Simulation summary

pristine (0001) facet of β-phase Si3N4, surface Si atom (bonded to 3 N, and to C of the adsorbate; 0.2 Å below the adsorbate-free surface's top heavy atom; one of 2 alike) beside reacted SiH3(NiPr2) (split into C6H14NSi (on N and Si), H (on Si) and 2 × H (on N)), 0.67 nm⁻² coverage by HSE06 ΔSCF on r2SCAN+rVV10 geometries (remark: its lab check passed, but had no case like this; the surface is metastable, as it has a lower form; other products may be lower) => Si 2p3/2 binding energy (referenced to the vacuum level of the adsorbate-free surface, calibrated to one measured line) 106.97 eV, Si 2p3/2 CLS relative to the substrate component 0.16 eV
clean, dimerized Si0.5Ge0.5(100) with p(2x2) dimer buckling, surface Si atom (bonded to 2 Si and Ge, and to N of the adsorbate; 0.7 Å below the adsorbate-free surface's top heavy atom) beside intact adsorbed N2H4, 0.82 nm⁻² coverage by PBEsol ΔSCF on r2SCAN+rVV10 geometries (remark: one random arrangement of the alloy) => Si 2p3/2 binding energy (referenced to the vacuum level of the adsorbate-free surface, calibrated to one measured line) 104.80 eV, Si 2p3/2 CLS relative to the substrate component 0.51 eV
bare silicon (111) in the adatom and rest-atom (2×2) reconstruction, surface Si atom (bonded to 3 Si, and to C of the adsorbate; 1.1 Å below the adsorbate-free surface's top heavy atom) beside reacted AlMe3 (split into C2H6Al (on Si) and CH3 (on Si)), 0.65 nm⁻² coverage by r2SCAN ΔSCF on r2SCAN+rVV10 geometries (remark: its lab check passed, but had no case like this; the real surface's full reconstruction is left out; other products may be lower) => Si 2p3/2 binding energy (referenced to the vacuum level of the adsorbate-free surface, calibrated to one measured line) 104.13 eV, Si 2p3/2 CLS relative to the substrate component 0.06 eV, initial-state Si 2p3/2 chemical shift referenced to the substrate signal -0.18 eV, final-state component of the Si 2p3/2 CLS (referenced to the substrate line) 0.24 eV